| crystal | space group | method | result |
|---|---|---|---|
| BaAu3Ga2 | P6/mmm | PBEsol | density 11.36 g/cm³; mean distance to the nearest neighbour 2.786 Å; lattice constant a 6.114 Å; lattice constant c 3.919 Å; mean distance from the Au site to its 8 nearest neighbours 2.847 Å |
| cubic As1 Ba3 Br3 | Pm-3m | r2SCAN | density 4.160 g/cm³; mean distance to the nearest neighbour 3.310 Å; lattice constant a 6.620 Å; mean distance from the Ba site to its 6 nearest neighbours 3.310 Å |
| Sc4SiGeS2 | I-4m2 | r2SCAN | density 3.707 g/cm³; mean distance to the nearest neighbour 2.672 Å; lattice constant a 5.367 Å; lattice constant c 10.72 Å; mean distance from the Sc site to its 6 nearest neighbours 2.682 Å |
| rhombohedral Li1 Nb1 O6 Se1 | R3 | r2SCAN | density 4.889 g/cm³; mean distance to the nearest neighbour 1.821 Å; lattice constant a 5.008 Å; lattice constant c 12.89 Å; mean distance from the Se site to its 6 nearest neighbours 1.788 Å |